First-principles data

* InGaZnO4 (amorphous), O atom (bonded to 2 In and 1 Ga; 3.61 Å from the defect) at an O vacancy (charge 0; the missing O was bonded to 3 In; nearest metals In at 1.7 Å, In at 1.8 Å, In at 2.1 Å, Zn at 3.1 Å and In at 3.2 Å): LAK on r²SCAN geometries (remark: such values missed their lab check; a learned potential made the glass) C_Q(¹⁷O) 2.48 MHz
* monoclinic (P21/c) ZrO2 with La on 6.25% and Ce on 3.12% of cation sites and compensating vacancies on 1.56% of O sites, 0 GPa, Zr29La2CeO63 quasirandom supercell, single configuration: HSE06 on r²SCAN+rVV10 geometries (remark: not checked against measurements) ΔE relative to the polar Pca2_1 phase -28.9 meV per formula unit
* Sc3Cu4Ge4 (space group Immm), r2SCAN-optimized geometry with lattice parameters a < b < c: r²SCAN with spin–orbit coupling Sharvin conductance per unit area through the (001) plane 0.179 ×10¹⁵ S/m², Sharvin conductance per unit area through the (100) plane 0.291 ×10¹⁵ S/m², Sharvin conductance per unit area through the (010) plane 0.252 ×10¹⁵ S/m², Sharvin conductance per unit area through the (110) plane 0.297 ×10¹⁵ S/m², Sharvin conductance per unit area through the (101) plane 0.285 ×10¹⁵ S/m², Sharvin conductance per unit area through the (011) plane 0.250 ×10¹⁵ S/m²
* Al2Ti (space group Cmmm), randomly located titanium vacancy defects (V_Ti), 6.2 defects per 100 lattice sites, i.e. 19% of the Ti sublattice, static lattice, directionally averaged: r²SCAN + Kubo-Greenwood on PBEsol geometries (remark: not checked against measurements) residual resistivity ρ0 136 μΩ-cm, residual resistivity per unit defect concentration 22 μΩ cm per % of sites
* hydroxylated monoclinic HfO2(-111), with 2.3 terminal OH and 2.3 bridging OH per nm², N atom (bonded to 2 C and Hf, and to Hf of the surface; one of 2 alike) of intact adsorbed Hf(NMe2)4, coverage 0.76 per nm²: HSE06 ΔSCF on r²SCAN+rVV10 geometries (remark: not checked against measurements; at best metastable, as a reacted form is lower) core-level shift (CLS) of N 1s referenced to the N atom with 2 C and one Hf as nearest neighbors in an isolated Hf(NMe2)4 molecule -0.16 eV
* the reaction CH3C(CH2)(CH3)N* → CH3C(CH2)CH3* + N* on Al-terminated Al3Ta(110): harmonic transition-state theory on optB88-vdW//rev-vdW-DF2 (remark: the same calculation in rev-vdW-DF2 missed its lab check on barriers) log10(k1/s⁻¹), forward step, T = 200 °C 6.6, log10(k1/s⁻¹), forward step, T = 300 °C 7.8, log10(k1/s⁻¹), forward step, T = 400 °C 8.7, log10 of the reverse rate constant in s⁻¹ at 300 °C, per site at unit coverages 8.1
* gaseous BH(NMe2), name: (dimethylamido)hydridoboron: ωB97M-V//ωB97X-D3(BJ) (remark: the ion is at best metastable) B 2p contribution to the orbital occupied by the extra electron at the optimized anion geometry 63 %, B 2s contribution to the orbital occupied by the extra electron at the optimized anion geometry 23 %, fraction of the excess-electron orbital not spanned by the occupied free-atom shells at the anion equilibrium geometry 7 %, root-mean-square orbital radius r_rms of the excess electron (relaxed anion) 1.9 Å
* OH/H-terminated Si(100)-(2×1) (one of each per dimer, all OH on the same side of the dimer row), C atom (in C5H9N2, which has no bond to the surface; bonded to 3 H and N; C-N 1.45 Å) of reacted 1,3-dimethylimidazol-2-ylidene (turned into C5H9N2 (with H from the slab, with no bond to the surface)), adsorbed at an areal density of 0.85/nm²: PBEsol ΔSCF on r²SCAN+rVV10 geometries (remark: not checked against measurements; other products may be lower) core-level C 1s binding-energy shift (relative to C bonded to 3 H and N in gaseous IMe) 0.38 eV
* the reaction SiH3OH* → SiH2OH* + H* on Ru(0001): harmonic transition-state theory on optB88-vdW//rev-vdW-DF2 (remark: the same calculation in rev-vdW-DF2 missed its lab check on barriers; a bond is so stretched that an adsorbate may be little more than its pieces; it probably has a faster way to split; no saddle was found on the path; a reactant or product has no intact minimum) log10 of the reverse rate constant in s⁻¹ at 300 °C, per site at unit coverages 8.3
* (Zn, Si)-codoped w-AlN with Zn on 8.33% and Si on 8.33% of cation sites, (0001) growth plane, +3% biaxial strain, disorder represented by a single quasi-random Al40Zn4Si4N48 supercell: HSE06 on r²SCAN+rVV10 geometries (remark: this method missed its lab check) calculated Eg (counting any defect levels) 4.21 eV
* (Sr, Sn)-codoped w-AlN with Sr on 8.33% and Sn on 8.33% of cation sites, 0 GPa, Al40Sr4Sn4N48 quasirandom supercell, single configuration: r²SCAN+rVV10 ρ 3.907 g/cm^3, effective polar-mode frequency perpendicular to the c-axis 597 cm-1, effective IR-active phonon frequency for E ∥ c 521 cm-1
* HfF4 (100) surface, ligand transfer F* + Ga(NMe2)3 → NMe2* + GaF(NMe2)2, which hands NMe2 to a top Hf atom (originally bonded to 6 F), periodic surface cell, 1.52 nm² in area: r²SCAN+rVV10 (remark: this method missed its lab check on barriers; a higher saddle may lie on the way; a lower path may exist) ΔE‡ relative to the adsorbed state 0.80 eV, transition state energy with respect to the separated reactants -1.97 eV, backward barrier from the adsorbed product state 0.23 eV, largest cumulative energy rise from any state to a later one on the reaction and desorption pathway 2.72 eV
* IrPdB (space group Fdd2), r2SCAN-optimized geometry with lattice parameters c < a < b: PBEsol + Boltzmann transport with a constant relaxation time (remark: the same calculation in r2SCAN missed its lab check on Hall coefficients for a constant mean free path) ordinary low-field Hall coefficient RH for B ∥ a at 295 K (negative for electrons) -3.94 ×10⁻¹⁰ m³/C, ordinary Hall coefficient R0 at 295 K in a weak field parallel to b (negative for electron-like carriers) -0.275 ×10⁻¹⁰ m³/C, 295 K low-field ordinary Hall coefficient (B along c, electrons negative, holes positive) 2.37 ×10⁻¹⁰ m³/C, low-field ordinary Hall constant at 295 K, averaged over field directions (positive if hole-like) -0.614 ×10⁻¹⁰ m³/C
* graphite(0001), one impact of a neutral 14 eV Ar atom, incident at 60° from the normal, on a line that passes 1.74 Å from C at the top and 1.03 Å from C at the top, slab at 0 K: r²SCAN molecular dynamics (remark: one trajectory, not a mean) total kinetic energy of the atoms remaining at the end of the 192 fs trajectory 2.51 eV, ΔE_pot at end of run (192 fs) 1.34 eV, dissipated energy E_diss from damping that mimics the surrounding solid (end of run, 192 fs) 0.91 eV
* Ta2CrB2 (space group P4/mbm), r2SCAN-relaxed structure: LAK + Boltzmann transport with a constant relaxation time (remark: the same calculation in r2SCAN missed its lab check on Hall coefficients for a constant mean free path; a component's sign depends on the scattering that is assumed) ordinary low-field Hall coefficient RH for B ∥ a at 295 K (negative for electrons) -16.5 ×10⁻¹⁰ m³/C, 295 K low-field ordinary Hall coefficient (B along c, electrons negative, holes positive) -27.2 ×10⁻¹⁰ m³/C, low-field ordinary Hall constant at 295 K, averaged over field directions (positive if hole-like) -20.1 ×10⁻¹⁰ m³/C
* SiH3O⁻ formation from ZrCl3(OSiH3) by gas-phase DEA with loss of neutral ZrCl3: B2GP-PLYP-D3(BJ)//ωB97X-D3(BJ) (remark: not checked against measurements) 0 K thermochemical threshold energy 2.65 eV
* Be-doped wurtzite ZnO with Be on 25% of cation sites, (0001)-oriented film at +3% biaxial strain, single Zn36Be12O48 special quasirandom structure, monodomain: DFT (PBEsol) (remark: the same calculation in r2SCAN+rVV10 missed its lab check) substrate-clamped piezoelectric constant d33,f in the out-of-plane direction 8.45 pm/V
* Ruddlesden-Popper Sr2TiO4 with 1 Sn for Ti in 4 formula units, stress-free, space group P4/m: DD-PBE0 on r²SCAN+rVV10 geometries (remark: not checked against measurements) calculated Eg 3.94 eV
* Ge(111) with a single hydrogen atom chemisorbed on each first-layer germanium atom, etch step (*Ge)2GeF2 + HF(g) → (*Ge)GeF3 + *GeH (HF breaking the Ge-Ge back bond; once the site has reacted with 1 HF), simulation box with 1.25 nm² in-plane area: HSE06-D3(BJ)//r²SCAN+rVV10 (remark: not checked against measurements) adsorption energy ΔE_ads of the unreacted species (more negative = more strongly bound) -0.38 eV, E(product) − E(separated reactants) 0.05 eV
* elementary step CH4* → CH3* + H* at the Al/Co-terminated (110) surface of CoAl: r²SCAN+rVV10//rev-vdW-DF2 (remark: not checked against measurements; the slab's lower magnetic state isn't used) ΔE of reaction with adsorbates at infinite separation -0.70 eV
* In4AsP3 (space group P-43m), interstitial tungsten atom, chemically ordered alloy: DD-RSH-CAM (remark: a lower state may be missing; a further charge may be stable; this method missed its lab check) lowest stable charge state 0.00 e
* one F atom replacing one O atom in amorphous In-Ga-Zn oxide (In:Ga:Zn atomic ratio 1:4:1), Ga–O bond distances of 1.80, 1.81 and 2.03 Å at this oxygen site before the defect is introduced: HSE06 hybrid DFT (remark: a learned potential made the glass; not checked against measurements; one site in one model) ΔE_rxn of O vacancy filling (½F2 reference, charge 0 → +1, EF = EC, negative when favored) -3.54 eV, ΔE_rxn of O vacancy filling (½F2 reference, charge +2 → +1, EF = EC, negative when favored) -5.80 eV
* a free-standing (110) film of 2 cation layers cut from rutile (P42/mnm) GeO2, bare: r²SCAN+rVV10 (remark: not checked against measurements; the k-mesh can miss a band edge) electron affinity measured from the bulk EC to the mean of the two surface vacuum levels 5.80 eV
* two-atom system of uncharged B and Zr in free space, lowest state found, E(AB) − E(A) − E(B): scalar-relativistic ωB97M-V (remark: not checked against measurements) interaction energy at a separation of 0.4 Å 848.7 eV, interaction energy at a separation of 0.45 Å 614.4 eV, interaction energy at a separation of 0.5 Å 455.7 eV, interaction energy at a separation of 0.6 Å 266.1 eV, interaction energy at a separation of 0.7 Å 162.0 eV, interaction energy at a separation of 0.8 Å 98.54 eV